DFT results

At the optB88-vdW//rev-vdW-DF2 level, the reaction Pt(CH3)3Cp(g) → Pt(s) + 4 C2H2(g) + 3 H2(g) (remark: this method missed its lab check, putting depositions too far uphill) shows an electronic reaction energy of 8.42 eV, a reaction free energy with each gas at 1 bar (200 °C) of 3.53 eV, a reaction free energy with each gas at 1 bar (300 °C) of 2.69 eV and a reaction free energy with each gas at 1 bar (400 °C) of 1.85 eV.

At the optB88-vdW//rev-vdW-DF2 level, the reaction Rh(MeCp)(chd)(g) + 53/2 N2O(g) → Rh(s) + 12 CO2(g) + 5 H2(g) + 53/2 N2(g) + 5/2 H2O(g) (chd: 1,3-cyclohexadiene) (remark: this method missed its lab check, putting depositions too far uphill) shows an electronic reaction energy of -63.44 eV, a reaction free energy with each gas at 1 bar (200 °C) of -78.19 eV, a reaction free energy with each gas at 1 bar (300 °C) of -80.84 eV and a reaction free energy with each gas at 1 bar (400 °C) of -83.55 eV.

According to RPBE//rev-vdW-DF2, the reaction 2 Co(acac)2(g) + 7 Si2Cl6(g) → Co2Si(s) + 13 SiCl2(g) + 6 C2H2(g) + 8 CO(g) + 16 HCl(g) (acac: acetylacetonate) (remark: this method missed its lab check, putting depositions too far uphill) has an electronic reaction energy of 48.67 eV, a reaction free energy with each gas at 1 bar (200 °C) of 19.50 eV, a reaction free energy with each gas at 1 bar (300 °C) of 14.19 eV and a reaction free energy with each gas at 1 bar (400 °C) of 8.90 eV.

At the optB88-vdW//rev-vdW-DF2 level, the gas–solid reaction WOF4(g) + 2 H2O(g) → W(s) + 3/2 O2(g) + 4 HF(g), written per WOF4 molecule (remark: this method missed its lab check, putting depositions too far uphill) shows an electronic reaction energy of 9.67 eV, a reaction free energy with each gas at 1 bar (200 °C) of 7.94 eV, a reaction free energy with each gas at 1 bar (300 °C) of 7.61 eV and a reaction free energy with each gas at 1 bar (400 °C) of 7.28 eV.